Calculated properties

According to DFT (r2SCAN), GaB5As6 in Pmm2 has a largest As–ligand distance in the first coordination shell of 2.322 angstrom. According to DFT (PBE), Ni4As3Bi in Pmm2 (-1% uniaxial strain along [100]) has a DOS within ~0.2 eV of E_F of 0.621 states/eV per atom, a total energy per atom referenced to zero strain of 0.414 meV atom⁻¹ and a uniaxial stress (+ tensile, − compressive) of -0.854 GPa.